## NaPd₃Si₂ [Imm2], neutral Na vacancy defect (site 1 of 2), 36-atom cell, from the pure elements
DFT-PBEsol results
formation enthalpy: 1.73 eV